First-principles data

derived from HSE06, and from the study of a defect (r2SCAN, against HSE06's band edges, with one trapped carrier's self-interaction removed), and from the study of a defect (r2SCAN, against HSE06's band edges) gives the H interstitial in wolframite-type magnesium wolframate (P2/c, monoclinic) a formation energy of H⁺ at hydrogen's donor level of 1.25 eV.

derived from HSE06, and from the study of a defect (r2SCAN, against HSE06's band edges, with one trapped carrier's self-interaction removed), and from the study of a defect (r2SCAN, against HSE06's band edges) gives the H interstitial in TiGa2Li2GeO8 (P2221, orthorhombic) a formation energy of H⁺ at hydrogen's donor level of 1.38 eV.